First-principles data

| crystal | space group | system | theory | remark | result |
|---|---|---|---|---|---|
| HfTaN | P4/nmm | interstitial F | r2SCAN | - | binding energy of an extra fluorine atom to the host lattice 0.67 eV; volume occupied by a single inserted F atom 6.6 Å³; difference in total cell magnetic moment (with minus without one interstitial F atom) 0.00 μB |
| Na2 Np1 O4 | Pbca | - | r2SCAN+U | - | calculated band gap Eg 2.4 eV |
| Sr4Zr3O10 | Pbca | - | r2SCAN | - | bulk modulus 144 GPa |
| Ca2 Cd1 P2 | Cmc2₁ | - | derived from a search for surface states (r2SCAN) | - | bulk bandgap retention at the surface with a semilocal functional 94 % |
| Co1 Hf1 Zn1 | Imma | - | r2SCAN | - | total magnetic moment per atom 0.3 μB per atom |
| Mg1 Na2 O4 Si1 | Pc | - | r2SCAN+rVV10 | - | formation energy per atom -2.7 eV/atom |
| Au4 Ba1 Ca2 | Immm | - | r2SCAN | - | total magnetic moment per atom 0.0 μB per atom |
| TiTcGa | P-3m1 | - | r2SCAN | - | maximum on-site magnetic moment 0.20 μB; saturation magnetization 0.05 T; absolute DOS spin polarization at EF 13 % |
| ordered Mg₀.₄Cd₀.₆Te₀.₂S₀.₈ | I4̄m2 | nitrogen atom occupying a sulfur lattice site | the study of a defect (r2SCAN+rVV10, against HSE06's band edges, with one trapped carrier's self-interaction removed) | - | defect formation energy E_f (EF at midgap, most favorable chemical potentials) 2.10 eV; E_form (lowest-energy defect site, midgap EF, growth conditions favouring the defect) 2.10 eV |
| Hf1 O1 Zr4 | C2/c | (100) surface | r2SCAN | - | E_surf 1.9 J/m2 |
| ordered GaSb₀.₇₅As₀.₂₅ | I4̄2m | zinc interstitial defect | r2SCAN+rVV10, against HSE06's band edges | - | donor level below the CBM 0.55 eV; deepest defect level measured from the nearest band edge 0.32 eV |
| CuRh(SO4)2 | C2/m | - | HSE06 | - | calculated band gap Eg 2.1 eV |
| As5 Te1 Y6 | C2/m | - | r2SCAN+rVV10 | - | total magnetic moment per atom 0.0 μB per atom |
| Ca2 Ir1 Ni1 O6 | P2₁/c | - | r2SCAN | - | total magnetic moment per atom 0.0 μB per atom |
| NaHf2N3 | P-3m1 | - | r2SCAN | - | bulk modulus 146 GPa |
| Hf3 Mo1 Zn2 | Cmmm | - | r2SCAN | - | total magnetic moment per atom 0.0 μB per atom |
| Y24Al7RhO48 | P1 | - | HSE06 | - | calculated band gap Eg 2.4 eV |
| NaTaWO6 | Imma | - | r2SCAN+rVV10 | - | total magnetic moment per atom 0.0 μB per atom |
| Ag1 Ir2 O6 | P3̄1m | ion: Ag, by: vacancy, directions: 1 | r2SCAN (on a learned potential's structures, which DFT didn't relax again where its forces were small, with any size correction from that potential's own relaxations) | - | Em(V_Ag) along the lowest-barrier path 2.18 eV |
| Ag7 Ga8 Li1 O16 | C2/m | - | r2SCANh | - | calculated E_gap with SO coupling 2.11 eV; D_calc 6.95 g/cc; ΔE vs. competing phases 39 meV/atom |
| chalcopyrite AgInS2 | I-42d | (101) surface | r2SCAN+rVV10 | - | ionisation potential from a semi-local functional 5.88 eV; χ (semilocal DFT) 5.01 eV |
| Bi1 Tb1 Te3 | R3m | - | r2SCAN+D4 | 4f moments left out | total magnetic moment per atom 0.0 μB per atom |
| Cu2 Ge4 Tb3 | C2/m | (001) surface | r2SCAN | on (001), O next to Tb, H to Ge | r2SCAN energy of H₂O fragments coadsorbed on neighboring sites -1.59 eV |
| MgHgCd2S4 | I-42m | - | an optimally tuned hybrid (PBE-based) | - | tuned fraction of short-range exact exchange 30.8 %; spread Ω of the Wannier function used in the optimal tuning 2.73 Å² |